Compound	Symmetry	Method	Elastic Debye temperature [K]
Pb3Ga3Ge2SbO14	P321	PBEsol	326.5
Tl2SBr3Cl3	Fmm2	LC-ωPBE	137.2
In4Se3S2	C2/m	PBEsol	238.0
Ta3W	P4/mmm	r2SCAN	272.0
Cs3Bi3Te2SSe3	Cm	HISS	160.4
BaSr4N2Se2	C2/m	PBEsol0	247.4
TiTa2C2	Immm	HSE06	472.3
KLi2P	Pmmn	PBEsol	361.3
ordered Cd0.8Mg0.2Te	I-4m2	PBEsol	163.2
CsTl2I3	P-3m1	LDA	109.9
magnesium metavanadate	C2/m	PBEsol	411.3
PtPdPb	C2/m	PBEsol	183.4
Cd2HgZnS4	P3m1	PBEsol	219.6
CuPdP	F-43m	PBEsol	333.9
Y2AuZn	P4/mmm	HSE06	266.4
Y3PS2	Immm	r2SCAN	428.0
RbNa2H3	Immm	LDA	340.3
Pt4ZnCuAl2	Cmmm	HSE06	336.1
MgNi2Al	P4/mmm	PBEsol	457.8
Ga2AlSb2As	Imm2	PET-OMat-S (machine-learned potential)	277.7
TiNbGe4	F222	HSE06	491.6
NbRh2Pt	P4/mmm	PBEsol	447.9
VTiWSi6	P2	PBEsol	687.1
GaAl2BN4	Pm	PET-OMAD-S (machine-learned potential)	842.8